crystal  space group  case  method  remark  mean electron effective mass [electron masses]  experiment
YScIn2N4  R-3m  -  DFT (PBEsol)  doubtful  0.20  -
zinc-blende AlP  -  under 4 GPa  PBEsol+D3  -  0.31  -
α-B  R-3m  -3% biaxial strain in the (0001) plane, other dimensions held  vdW-DF2  doubtful  0.96  unstrained B (β-rhombohedral, R-3m): electron mass 4.5 m_e
SnSi5  I-4m2  -  DFT-LDA  doubtful: the gap is so narrow that the bands may be inverted  0.27  -
MgZnSe2  P3m1  ε_biax = -1.5% in the (0001) plane, all other strains zero  DFT-LDA  -  0.13  -
wurtzite CdSe  P63mc  at 2 GPa  DFT-LDA  -  0.05  CdSe (P63mc) at ambient pressure: electron mass 0.13 m_e (mean value)
CaAlSiH  P3m1  ε_biax = -3% in the (0001) plane, all other strains zero  DFT-LDA  doubtful: the gap is so narrow that the bands may be inverted  0.41  -
antifluorite K2Te  -  +2% [001] uniaxial strain, lateral dimensions fixed  r2SCAN meta-GGA  -  0.32  -
NaInSe2  R-3m  on the lattice of NaInS2  DFT-LDA  -  0.30  -
ScAuC  P63mc  -  revPBE  -  0.40  -
ScYAl2N4  R3m  -  RPBE  -  0.34  -
MgZnO2  P4/mmm  -  MS2  -  0.23  -
ScAlN2  P3m1  -1.5% biaxial strain in the (0001) plane  LAK  doubtful  0.86  -
TiSi2C3  I-4m2  +3% biaxial strain in the (001) plane, other dimensions held  DFT (PBE)  doubtful  0.32  -
cubic CdTe  -  biaxial ε_∥ = -1.2%, (001) plane  PBE+D3(BJ)+SOC  -  0.05  unstrained CdTe (F-43m): electron mass 0.096 m_e (298 K, density-of-states)
BaAlGeH  P3m1  biaxial ε_∥ = -2%, (0001) plane  LDA (VWN)  -  0.27  -
rock-salt RbF  Fm-3m  under 1 GPa  DFT (PBEsol)  -  0.46  -
Al4P3N  R3m  -  r2SCAN meta-GGA  -  0.23  -
Mg6SbAs3  Cm  -  GLLB-SC  doubtful  0.29  -
B2NP  P3m1  -  DFT-LDA  doubtful: the gap is so narrow that the bands may be inverted  0.40  -
SiSe2  P41212  -  DFT (PBEsol)  -  0.51  -
geikielite (MgTiO3)  -  -  revPBE  doubtful  3.88  -
Sr3Ga3SiGe2H3  R3  -  DFT (PBEsol)  -  0.27  -
ZnTe  F-43m  +0.5% biaxial strain in the (001) plane  LAK  -  0.11  unstrained ZnTe (cubic, F-43m): electron mass 0.122 m_e